Computed values

Compound  Case  Theory  Shortest Ni-Mo distance from the solute [Å]  Bader charge of the Ni solute [e]  Voronoi volume of the Ni solute [Å³]
Ni solute atom in the [001]-tilt Σ5 (310) symmetric grain boundary of bcc Mo  lowest-energy site, one solute atom per 0.78 nm²  r2SCAN  2.51  -0.58  15.5